First-principles data

formula; system; theory; remark; Bader charge of Co [e]; net spin moment [μB]
amorphous Na2Si2O5 with one added Co atom; charge state +2, ground-state site in each structural model, averaged over models; r2SCAN meta-GGA; a learned potential made the glass; 1.30; 3
amorphous Y2Si2O7 with one added Co atom; charge state -1, ground-state site in each structural model, averaged over models; r2SCAN meta-GGA; a learned potential made the glass; 0.34; 2